Q: What does DD-PBE0 on HSE06 geometries give for a magnesium vacancy complexed with a fluorine atom occupying an oxygen lattice site (VMg–FO) in magnesium oxide (charge 0, spin 1/2, about C4v symmetry, nucleus: Mg with 6 O at 2.04 to 2.15 Å, 2.15 Å from the atom with the most spin, mean of 4 alike) (remark: HSE06, which gave the structure, may spread the hole too far; the isotropic part lacks core polarization)?
A: The ²⁵Mg isotropic hyperfine coupling constant is 2.03 MHz and the b(²⁵Mg) = (A∥ − a)/2 is -0.25 MHz.